Relaxed structures from a DFT study of Sn on As's site in GaAs (F-43m)

They can include metastable forms, forms that only their symmetry keeps from distorting, and reference structures, such as a clean host or a free molecule. Many lattices were held, and may come from another functional. Learned potentials proposed many of the starting structures, and made any amorphous part.

A supercell with the defect (107 As, 108 Ga and 1 Sn atoms, net moment 1 μB), relaxed in HSE06:
216
Lattice="0 0 -17.0037 17.0042 0 0 0 -17.0043 0" pbc="T T T"
Ga 11.331 -17.001 -17
Ga 16.884 -16.975 -16.96
Ga 11.327 -11.329 -17.002
Ga 2.839 -8.504 -16.999
Ga 8.507 -8.514 -17.001
Ga 14.172 -8.505 -17
Ga 0.015 -5.669 -16.991
Ga 5.699 -5.697 -17.002
Ga 11.329 -5.67 -16.999
Ga 8.5 -2.836 -17.001
Ga 14.155 -2.827 -16.99
Ga 2.89 -2.911 -16.949
As 1.4 -15.587 -15.583
As 7.081 -15.591 -15.591
As 12.746 -15.582 -15.582
As 4.243 -12.764 -15.595
As 9.916 -12.752 -15.586
As 15.583 -12.752 -15.586
As 1.416 -9.921 -15.587
As 7.083 -9.924 -15.587
As 12.752 -9.919 -15.585
As 4.256 -7.09 -15.582
As 9.918 -7.091 -15.584
As 15.587 -7.086 -15.585
As 7.091 -4.257 -15.581
As 12.745 -4.255 -15.581
As 4.281 -1.434 -15.559
As 9.917 -1.417 -15.586
As 1.432 -4.287 -15.545
As 15.536 -1.414 -15.535
Ga 5.664 -14.175 -14.174
Ga 11.33 -14.168 -14.168
Ga 17.001 -14.165 -14.162
Ga 2.834 -11.341 -14.174
Ga 8.499 -11.338 -14.169
Ga 14.169 -11.335 -14.168
Ga 0.001 -8.505 -14.168
Ga 5.669 -8.508 -14.169
Ga 11.337 -8.503 -14.167
Ga 8.504 -5.673 -14.166
Ga 14.171 -5.669 -14.167
Ga 0.002 -2.838 -14.17
Ga 11.329 -2.836 -14.165
Ga 2.83 -0.011 -14.181
Ga 8.5 0.001 -14.169
Ga 14.133 -17.002 -14.135
Ga 2.836 -5.697 -14.14
Ga 5.692 -2.836 -14.147
As 4.247 -15.591 -12.758
As 9.916 -15.585 -12.753
As 7.082 -12.755 -12.756
As 12.751 -12.752 -12.753
As 4.251 -9.924 -12.754
As 9.918 -9.92 -12.753
As 15.585 -9.918 -12.752
As 7.085 -7.089 -12.752
As 12.753 -7.086 -12.751
As 15.587 -4.252 -12.75
As 1.416 -1.419 -12.753
As 15.582 -15.585 -12.749
As 1.417 -12.748 -12.748
As 1.415 -7.105 -12.734
As 4.257 -4.257 -12.748
As 9.918 -4.255 -12.749
As 7.101 -1.416 -12.738
As 12.73 -1.421 -12.731
Ga 11.325 -17.001 -11.328
Ga 2.834 -14.172 -11.338
Ga 8.5 -14.169 -11.338
Ga 14.167 -14.166 -11.334
Ga 5.668 -11.338 -11.339
Ga 11.335 -11.336 -11.336
Ga 17 -11.332 -11.334
Ga 2.836 -8.513 -11.33
Ga 8.502 -8.504 -11.336
Ga 14.169 -8.502 -11.335
Ga 0 -5.67 -11.334
Ga 5.671 -5.672 -11.333
Ga 11.338 -5.67 -11.334
Ga 2.837 -2.836 -11.338
Ga 8.509 -2.837 -11.328
Ga 14.169 -2.836 -11.334
Ga -0.001 0 -11.338
Ga 5.668 0 -11.338
As 1.416 -15.586 -9.921
As 7.085 -15.585 -9.923
As 12.75 -15.583 -9.92
As 4.251 -12.752 -9.923
As 9.918 -12.752 -9.92
As 15.584 -12.749 -9.919
As 1.416 -9.918 -9.918
As 7.085 -9.92 -9.92
As 12.753 -9.918 -9.918
As 4.253 -7.09 -9.92
As 9.92 -7.086 -9.918
As 15.587 -7.085 -9.917
As 1.418 -4.251 -9.92
As 7.088 -4.255 -9.919
As 12.753 -4.252 -9.917
As 4.252 -1.417 -9.921
As 9.92 -1.417 -9.919
As 15.586 -1.416 -9.92
Ga 2.839 -17 -8.506
Ga 8.511 -17 -8.514
Ga 14.169 -17 -8.507
Ga -0.001 -14.166 -8.507
Ga 5.67 -14.168 -8.508
Ga 11.337 -14.166 -8.502
Ga 2.836 -11.329 -8.511
Ga 8.502 -11.335 -8.503
Ga 14.169 -11.333 -8.501
Ga 5.67 -8.503 -8.501
Ga 11.336 -8.501 -8.502
Ga 17.001 -8.503 -8.502
Ga 2.838 -5.669 -8.507
Ga 8.503 -5.67 -8.501
Ga 14.17 -5.669 -8.502
Ga 0.003 -2.831 -8.506
Ga 5.672 -2.835 -8.507
Ga 11.331 -2.836 -8.507
As 4.257 -15.581 -7.092
As 9.918 -15.582 -7.09
As 15.584 -15.582 -7.091
As 7.085 -12.751 -7.088
As 1.414 -12.733 -7.105
As 12.753 -12.75 -7.086
As 4.253 -9.918 -7.087
As 9.92 -9.918 -7.086
As 15.587 -9.916 -7.083
As 1.424 -7.089 -7.09
As 7.086 -7.085 -7.085
As 12.755 -7.083 -7.083
As 4.254 -4.253 -7.09
As 9.921 -4.252 -7.085
As 15.589 -4.247 -7.085
As 1.419 -1.414 -7.089
As 7.108 -1.42 -7.109
As 12.738 -1.409 -7.1
Ga 0.008 -16.991 -5.679
Ga 5.704 -17.002 -5.705
Ga 11.33 -17 -5.671
Ga 8.505 -14.165 -5.672
Ga 14.17 -14.167 -5.669
Ga 2.834 -14.142 -5.7
Ga 0 -11.335 -5.668
Ga 5.67 -11.335 -5.67
Ga 11.338 -11.332 -5.67
Ga 2.838 -8.504 -5.666
Ga 8.503 -8.501 -5.669
Ga 14.171 -8.499 -5.667
Ga 0 -5.676 -5.679
Ga 5.67 -5.668 -5.667
Ga 11.336 -5.669 -5.669
Ga 2.847 -2.823 -5.677
Ga 8.505 -2.835 -5.67
Ga 14.144 -2.832 -5.693
As 7.091 -15.583 -4.258
As 12.745 -15.581 -4.256
As 1.426 -15.547 -4.293
As 4.254 -12.751 -4.256
As 15.588 -12.753 -4.251
As 9.919 -12.748 -4.255
As 1.418 -9.919 -4.251
As 7.086 -9.918 -4.254
As 12.756 -9.916 -4.252
As 4.252 -7.085 -4.25
As 9.921 -7.085 -4.252
As 1.434 -4.256 -4.26
As 7.088 -4.252 -4.252
As 4.304 -1.41 -4.301
As 9.918 -1.416 -4.253
As 15.553 -1.396 -4.284
As 15.592 -7.081 -4.246
As 12.753 -4.248 -4.25
Ga 2.884 -16.971 -2.943
Ga 16.893 -2.902 -2.93
Ga 14.156 -16.991 -2.828
Ga 0.002 -14.175 -2.835
Ga 5.682 -14.16 -2.838
Ga 11.33 -14.165 -2.836
Ga 2.836 -11.339 -2.835
Ga 8.506 -11.331 -2.839
Ga 14.171 -11.335 -2.835
Ga 0.004 -8.504 -2.83
Ga 5.67 -8.504 -2.833
Ga 11.334 -8.505 -2.837
Ga 2.846 -5.668 -2.817
Ga 8.504 -5.67 -2.835
Ga 14.153 -5.681 -2.834
Ga 5.668 -2.836 -2.833
Ga 11.332 -2.832 -2.832
Ga 8.5 0.001 -2.836
As 4.264 -15.579 -1.436
As 9.917 -15.586 -1.418
As 15.543 -15.546 -1.412
As 1.415 -12.754 -1.42
As 7.094 -12.744 -1.417
As 12.733 -12.733 -1.421
As 4.251 -9.921 -1.418
As 9.92 -9.918 -1.418
As 15.588 -9.919 -1.416
As 1.42 -7.086 -1.414
As 7.104 -7.105 -1.419
As 12.745 -7.092 -1.409
As 4.295 -4.288 -1.402
As 9.918 -4.252 -1.416
As 15.569 -4.265 -1.398
Sn 1.446 -1.399 -1.395
As 7.086 -1.418 -1.418
As 12.748 -1.415 -1.415
Ga 2.825 -14.188 -0.013
Ga 8.5 -14.171 0
Ga 14.137 -14.142 0
Ga 0 -11.339 0.001
Ga 5.664 -11.341 -0.001
Ga 5.658 -0.009 -0.005
